DFT results

According to vdW-DF2, NbAu6Ni (P4/mmm) has a volume of 19.3 A^3/atom.